Computed values

## boundary diffusion of S along the Σ5 (001) TGB in face-centered cubic Rh
r²SCAN results
remark: this method missed its lab check
diffusion barrier of the S_RhV_Rh pair along [310]: 0.91 eV
diffusion barrier of the S_RhV_Rh pair along [-130]: 0.95 eV
migration energy of the S interstitial or interstitialcy along [310]: 0.97 eV
migration energy of the S interstitial or interstitialcy along [-130]: 0.96 eV